According to r2SCAN+rVV10, trigonal Cs<sub>8</sub>Rb<sub>9</sub>O<sub>4</sub> (cesium rubidium oxide) [P-3, trigonal] has a calculated band gap of 0.00 eV.

At the r2SCAN, from the optical spectrum level, hexagonal Ni<sub>2</sub>SbTe<sub>2</sub> [P6<sub>3</sub>/mmc, hexagonal] shows a free-carrier plasma energy of 3.42 eV.

At the BEEF-vdW level, orthorhombic Li-Sc-Au compound LiScAu [Cmcm, orthorhombic] shows a net magnetization of 0.00 μ_B/atom.

According to DFT (r2SCAN), monoclinic Ag-In-Ga compound Ag<sub>3</sub>In<sub>8</sub>Ga [C2, monoclinic] has a B<sub>0</sub> of 56 GPa.

According to hybrid DFT (HSE06), monoclinic Cs<sub>3</sub>S<sub>3</sub>ScSe<sub>3</sub>Y<sub>2</sub> [Cm, monoclinic] has a calculated band gap of 2.68 eV.

At the r2SCAN+U level, triclinic Cu<sub>4</sub>O<sub>12</sub>SbTa<sub>2</sub>Zn [P1, triclinic] shows a B<sub>0</sub> of 169 GPa.

According to DFT (r2SCAN), tetragonal Li-Cd-In compound LiCdIn<sub>2</sub> [P4/mmm, tetragonal] has an elastic shear modulus of 16 GPa and a modulus of elasticity in tension of 43 GPa.

At the Boltzmann equation in r2SCAN+U level, tetragonal Cu<sub>2</sub>MgO<sub>4</sub> (copper magnesium oxide) [I4<sub>1</sub>/amd, tetragonal] shows a wave-like tunneling fraction of the lattice thermal conductivity at 300 K from the Boltzmann transport equation with r2SCAN+U of 2.97 %, a lattice thermal conductivity anisotropy κ<sub>max</sub>/κ<sub>min</sub> at 300 K (r2SCAN+U, BTE) of 5.69, a lattice thermal conductivity along the least conductive direction at 300 K (BTE, r2SCAN+U) of 6.01 W/(m K), an average frequency-normalised phonon broadening at 300 K from r2SCAN+U Boltzmann transport calculations of 0.97 % and a Tr(κ<sub>ph</sub>)/3 at 300 K from the phonon Boltzmann equation at the r2SCAN+U level of 24.82 W/(m K).